Q: What does ωB97X-D3(BJ) give for gaseous SbH2(NEt2)⁻ (doublet, anion of: (diethylamido)dihydridoantimony) (remark: the ion is at best metastable)?
A: The highest Hirshfeld spin population on one lone H on the central Sb is 0.10 and the Hirshfeld spin population on the diethylamido ligand is 0.27.